Computed values

Nb_4 cluster supported on a WS₂ monolayer, adsorbed without reacting with the surface by r²SCAN+rVV10 in VASP (remark: this method missed its lab check) → energy of the heaped or upright form less the flat-lying form -0.77 eV